r2SCAN+rVV10//rev-vdW-DF2 gives CoCp adsorbed on Si-terminated CoSi2(111) precovered with 16.1 Si per nm² (lateral cell area: 1.12 nm²) (remark: the same calculation in rev-vdW-DF2 missed its lab check on clean surfaces) a formation energy referenced to solid Co and gas-phase CH4 and H2 of 5.08 eV and an E_ads − E_ads(clean surface), positive if weaker of 0.38 eV.
LAK on r2SCAN geometries predicts that an In atom (bonded to 6 O; 3.08 Å from the defect) at an O vacancy holding one H (charge +1; as H on metal; the missing O was bonded to 1 In and 2 Ga; nearest metals Ga at 2.1 Å, Ga at 2.5 Å, In at 3.1 Å, Ga at 3.2 Å and Ga at 3.6 Å) in amorphous In-Ga oxide (In:Ga = 2:1) (remark: such values missed their lab check, which had only other elements; a learned potential made the glass) has a quadrupole coupling constant C_Q of ¹¹⁵In of 268 MHz.
harmonic transition-state theory on rev-vdW-DF2 gives the elementary step HCHO* → HCO* + H* on the Al-terminated (110) surface of γ-TiAl (remark: this method missed its lab check on barriers) a log10(k1/s⁻¹), forward step, T = 200 °C of 6.5, a log10(k1/s⁻¹), forward step, T = 300 °C of 7.7, a log10(k1/s⁻¹), forward step, T = 400 °C of 8.5, a common logarithm of the rate constant of the back reaction in s⁻¹ per site, at 300 °C and unit coverages of 6.5 and a log₁₀ of the surface reaction probability per collision from the gas phase at 300 °C of 0.0.
transition-state theory on HSE06-D3(BJ)//r2SCAN+rVV10 predicts that the reaction Ru(PhEt)(Et-chd) → RuC8H12(H)* + C8H10* (addition of the surface's N-H to its Et-chd ligand and its Ru, with what it took from the surface in brackets, in which further bonds part too; Ru(PhEt)(Et-chd) = (1-ethyl-1,4-cyclohexadiene)(ethylbenzene)ruthenium) on β-phase Si3N4(0001) covered by 6.0 OH and 6.0 NH per nm² (1.50 nm² slab cell, gas phase at 10 Pa) (remark: r2SCAN+rVV10 missed its lab check on sticking probabilities; a higher saddle may lie on the way; a lower path may exist; a spin crossing wasn't calculated; the slab has a lower form; with estimated vibrations) has a log10(k/s⁻¹) from the adsorbed state at 250 °C of -11.9.
RPBE//rev-vdW-DF2 predicts that Ta(HI)NI3 on N-terminated ε-TaN(10-11) (remark: the same calculation in rev-vdW-DF2 missed its lab check; some starts fell apart, so it may be short-lived) has an energy of formation from Ta(s), HI(g), NH3(g) and H2(g) of -4.58 eV.
HSE06 on r2SCAN geometries gives an O atom (of a hydroxyl; neighbours Zn at 1.98 Å (which has 4 O), In at 2.16 Å (5 O), Zn at 2.33 Å (4 O); H at 1.014 Å; 1.01 Å from the defect) at an O vacancy holding two H (charge +2; as one H on metal and a hydroxyl; the missing O was bonded to 1 In and 2 Zn; nearest metals Zn at 1.9 Å, In at 2.2 Å, Zn at 2.4 Å, In at 3.1 Å and Zn at 3.6 Å) in amorphous oxide with a metal composition of In:Ga:Zn = 2:1:3 (remark: such values missed their lab check; a learned potential made the glass) a C_Q(¹⁷O) of -3.68 MHz and a η (EFG) of 0.67.
r2SCAN+rVV10 on rescaled rev-vdW-DF2 geometries predicts that inward diffusion of C at the Ir(111) surface (1.7 C atoms/nm², from its most stable site up to 2.15 Å deep to that 2.15 to 4.3 Å deep) has an effective barrier for the overall process, ZPE not included of 3.08 eV.
optB88-vdW//rev-vdW-DF2 gives the reaction Mo(NH2)Cp2* → Mo(NH2)(Cp)* + (Cp)* on Mo/N-terminated β-Mo2N(001) (remark: the same calculation in rev-vdW-DF2 missed its lab check) a forward activation barrier from the adsorbed reactant of 0.70 eV.
HSE06-D3(BJ)//r2SCAN+rVV10 gives the reaction SiH3CH3(g) → SiH3* + CH3* (dissociative adsorption) at two neighbouring rebonded atoms at a step's foot (bare Si and bare Si) on H-covered Si(001)-(2×1) with rebonded SB step edges, apart from the reacting sites (lateral cell area of 4.73 nm²) (remark: r2SCAN+rVV10 missed its lab check on barriers) an activation energy from the adsorbed state of 0.96 eV, a transition-state energy relative to the separated reactants of 0.52 eV, an activation energy of the reverse reaction of 3.18 eV and an energetic span of the reaction path (largest rise from any state to a later one) of 0.96 eV.
ωB97M-V//ωB97X-D3(BJ) predicts that the gas-phase reaction Hf(CH3O)3Cp + HOSiH2OSiH2OH → Hf(OSiH2OSiH2OH)(CH3O)2Cp + CH3OH (path: direct proton transfer from the second OH; second reactant: a molecular model of a pair of neighbouring silanols; surface modeled: silica) has a transmission coefficient κ (Eckart tunneling, highest TS, 100 °C) of 1, a transmission coefficient κ (Eckart tunneling, highest TS, 200 °C) of 1, a transmission coefficient κ (Eckart tunneling, highest TS, 300 °C) of 1 and a transmission coefficient κ (Eckart tunneling, highest TS, 400 °C) of 1.
LAK + Boltzmann transport with a constant mean free path gives LaNi2Ge2 (I4/mmm) (r2SCAN structure) (remark: the same calculation in r2SCAN missed its lab check) a 1/(e·abs(mean RH)) at 295 K of 4.42 ×10²² cm⁻³ and a Hall mobility per nanometre of carrier mean free path (T = 295 K) of 1.25 cm² V⁻¹ s⁻¹.
transition-state theory on HSE06-D3(BJ)//r2SCAN+rVV10 gives the reaction Si3H8(g) + H* → SiH3* + Si2H6(g) (exchange with a surface group; the molecule's Si atom gives one of its own H atoms to the leaving group, and takes the surface's) at a surface Ge atom next to Ge on Si(001)-(2×1):H (lateral cell area of 2.36 nm²) (remark: not checked against measurements) a log₁₀ of the rate of crossing the barrier from the gas, per free site, in s⁻¹, at p = 1 Torr and T = 400 °C of -8.4, a log₁₀ of the rate of crossing the barrier from the gas, per free site, in s⁻¹, at p = 1 Torr and T = 600 °C of -6.1, a log₁₀ of the rate of crossing the barrier from the gas, per free site, in s⁻¹, at p = 1 Torr and T = 800 °C of -4.5, a log₁₀ of the rate of crossing the barrier from the gas, per free site, in s⁻¹, at p = 1 Torr and T = 1000 °C of -3.5, a log₁₀ of the first-order rate constant for reaction from the adsorbed state, in s⁻¹, at 400 °C of -1.1 and a log₁₀ of the first-order rate constant for reaction from the adsorbed state, in s⁻¹, at 600 °C of 2.2.
r2SCAN predicts that a Zn atom (bonded to 5 O; to 4 O without the defect; 3.17 Å from the defect) at interstitial H (charge -1; as a hydroxyl; nearest metals Ga at 2.4 Å, Ga at 2.5 Å, Zn at 2.5 Å, Zn at 3.2 Å and In at 3.4 Å) in reduced-density amorphous InGaZnO4 (ρ = 4.75 g cm⁻³) (remark: not checked against measurements; a learned potential made the glass; metals trap two of the electrons, and in HSE06 such forms are almost never as stable as charge +1; includes a lasting rearrangement of the glass; without the cell's charged background, about 0.2 eV higher per unit of positive charge; with the core hole its sign may differ) has a Zn 1s binding energy shift without final-state effects, relative to the Zn average in the defect-free film of 0.30 eV and a ΔEB(Zn 1s, initial state) with respect to the same site in the defect-free cell of 0.53 eV.
RPBE on r2SCAN geometries predicts that an Al atom inserted into amorphous Zr61Ni39 (atom relaxed after insertion at the largest voids, unweighted mean over sites) (remark: not checked against measurements; a learned potential made the glass) has a solution energy referenced to bulk Al of -0.51 eV.
PBE0-D3(BJ)/SMD//B3LYP-D4 gives the attack by the O atom of aqueous NH2OH on TiO2 (modeled by the Ti(OH)3-OTi(OH)3 cluster) with rupture of the Ti–O bond (3 additional explicit water molecules, 1 M etchant, direct pathway without adduct formation) (remark: this method missed its lab check; in ωB97M-V/SMD it lies below a neighboring minimum, so is no barrier from that side; includes the metal's uptake of water; the metal may hold too few waters; forms with a further bridge, which can be much lower, were left out) a Gibbs energy of the transition state relative to the separated reactants (Ti-O forms and Ti-O breaks, 25 °C) of 29.0 kJ/mol.
rev-vdW-DF2 gives surface-bound HBr on silicon-terminated tetragonal MoSi2(112) an intra-adsorbate Br–H bond length of 1.47 Å.
PBE0-D3(BJ)//ωB97X-D3(BJ) predicts that the Al(SiH3)2 + SiH3 dissociation channel of the isolated Al(SiH3)3 molecule (remark: not checked against measurements) has a bond strength (BDE, 0 K) of 2.77 eV.
LDA predicts that perovskite GdScO3 ((001) film at +3% biaxial strain, space group Cc, pseudocubic axes a ≤ b) (remark: not checked against measurements) has a lattice constant a of 4.021 Å, a unit-cell edge length b of 4.021 Å, a c of 3.898 Å, a V per formula unit of 62.98 Å³, an average bond angle at the anions bridging octahedra of 142.7 ° and a maximum absolute deviation of the lattice angles α, β, γ from 90° of 1.5 °.
PBE0-D3(BJ) on r2SCAN+rVV10 geometries gives one Xe atom in OSG (SiCOH) with one methyl group per three Si atoms (modeled as Si30C10O55H30) (at one supercell's bottleneck, with a closest Xe–H contact of 2.81 Å and its centre 1.5 Å from the nearest atom of the empty host) (remark: not checked against measurements; the glass is a bond-switching model) a permeation activation energy EP (maximum along the most favorable pathway through the glass, measured from the free gas) of 1.06 eV and a diffusion barrier (highest point on the lowest-barrier path through the glass, relative to the lowest-energy site) of 1.36 eV.
a collision-limit estimate on CCSD(T)//PBE0-D3(BJ) predicts that the gas-phase reaction Sc(NHMe)3 → Sc(NHMe)2 + NHMe (remark: not checked against measurements) has an upper limit of log10 k∞ (k∞ in s⁻¹) at 200 °C of -24.9, an upper limit of log10 k∞ (k∞ in s⁻¹) at 300 °C of -17.3 and an upper limit of log10 k∞ (k∞ in s⁻¹) at 400 °C of -11.9.
RPBE-D3//r2SCAN+rVV10 gives H2S/GaN(10-10) with Ga–F capping on every top Ga and N–H capping on every top N (intact molecule, surface coverage 1.01 nm^-2) (remark: not checked against measurements) an energy of adsorption, negative when adsorption is favorable of -0.48 eV.
r2SCAN+rVV10 gives N2 adsorbed on bare Ru(0001) (coverage 0.99 per nm², intact) (remark: this method missed its lab check) an energy of adsorption, negative when adsorption is favorable of -0.82 eV.
PBE0-D3(BJ)/SMD//B3LYP-D4 predicts that the oxidative reaction of H2O2 with the Ge–H bond of GeH(SiH3)(OH)–H (a molecular model of SiGe) in aqueous medium (3 additional explicit water molecules, 1 M etchant, single-step oxidation) (remark: this method missed its lab check; the change with temperature is unreliable; B3LYP-D4 and ωB97M-V disagree, so the saddle may be misplaced; ωB97M-V's barriers for Ge and SiGe are far above those from measured etch rates) has a log10 k (Eyring, per bond, k in s⁻¹, 80 °C, 1 M etchant) of -7.3.
r2SCAN-D4//ωB97X-D3(BJ) gives the gas-phase dissociation SiF2(OMe) → SiF(OMe) + F (remark: not checked against measurements) a bond strength (BDE, 0 K) of 4.75 eV.